transition-state theory on optB88-vdW//r2SCAN+rVV10 run on a-HfO2 with an OH site density of 6.7 sites/nm², reaction O-H* + HfCp(OMe)3 → O-Hf(OMe)3* + CpH (HfCp(OMe)3 = (cyclopentadienyl)trimethoxohafnium) at a full inhibitor layer of aniline (bound by aniline + OH* → C6H6N* + H2O; 4.2 per nm²), less one molecule per cell,, 1.19 nm² periodic slab, gas held at 10 Pa (remark: not checked against measurements; a higher saddle may lie on the way; one patch of a glass that a learned potential made; the top may be a constrained point on the way into the layer; with estimated vibrations) finished: log10 of the net turnover frequency in s⁻¹ at 150 °C, neglecting competing reactions = -4.9, log10 of the net turnover frequency in s⁻¹ at 250 °C, neglecting competing reactions = -5.7, log10 of the net turnover frequency in s⁻¹ at 350 °C, neglecting competing reactions = -6.2
transition-state theory on rev-vdW-DF2//r2SCAN+rVV10 run on methylated amorphous SiO2 (a model of SiOCH), with 2.8 Si-CH3 and 1.4 OH per nm², carrying the product of O-H* + Ru(dmpd)2 → O-Ru(dmpd)* + Hdmpd, reaction Ru(dmpd)* + H2 → RuH(dmpd)* + H* (with that H on an atom that held the fragment), 1.45 nm² periodic slab, gas held at 10 Pa (remark: not checked against measurements; one patch of a glass that a learned potential made; the precursor's own reaction is doubtful; the product can fall back, so it assumes a further step that takes 1 s; the slab may have a lower form) finished: log10 of the net turnover frequency in s⁻¹ at 150 °C, neglecting competing reactions = -18.0, log10 of the net turnover frequency in s⁻¹ at 250 °C, neglecting competing reactions = -16.5, log10 of the net turnover frequency in s⁻¹ at 350 °C, neglecting competing reactions = -15.6, log10 of the net turnover frequency in s⁻¹ at 450 °C, neglecting competing reactions = -14.8